Computed values

Within PBE0-D3(BJ), the gas-phase reaction CaI2 → CaI + I is found to have a Ca-I distance to the leaving ligand in the reactant of 2.820 Å, a total Wiberg-Mayer bond order to the leaving ligand of 0.45, a relaxed force constant of the bond that breaks of 108 N/m, a Bader charge on the leaving ligand in the reactant of -0.79 e and an electronic dissociation energy to unrelaxed fragments of 382 kJ/mol.